First-principles data

compound & space group & functional & longitudinal modulus M passed to AMSET [GPa] \\
\hline
SiBr$_{2}$Cl & C2/m & strained cells' stresses (r2SCAN+rVV10) & 16 \\